Calculated properties

With r2SCAN meta-GGA, we obtain for SrCaMnSeO6 (I-4) (remark: not the ground state; doubtful: the cell and its end members may not have kept one structure) a mixing enthalpy with respect to I4/m Sr2MnSeO6 and I4/m Ca2MnSeO6 of 7.439 meV atom⁻¹.